Formula  Case  Theory  Remark  ΔE for N transfer (film → electrode) [eV]
a shorted capacitor of wurtzite AlN (0001) between MoSi2(110) electrodes  8 cation planes thick, tetragonal MoSi2 strained to fit the film, abrupt single-domain model, polarized from bottom to top, with one N moved from the film's outermost layer into the electrode at the top interface, one per 75 Å², neutral cell  spin-polarized r2SCAN+rVV10 on geometries relaxed without spin  not checked against measurements; an electrode reconstructed; includes the electrode's rearranging  4.84